DFT results

## [Zr(C4H4O5)(H2O)5]²⁺(aq), distorted capped trigonal prismatic, singlet, ligand bound by 1 alcohol O and 1 carboxyl O, protonated at carboxyl O; ligand, in any protonation state: L-malate
B3LYP-D4/C-PCM with no outer waters results
Zr–O bond length to the ligand's alcohol group: 1.981 Å
distance from the Zr center to the coordinated carboxyl oxygen: 2.120 Å
shortest Zr–O(water) distance: 2.193 Å
d_max(Zr–OH2): 2.277 Å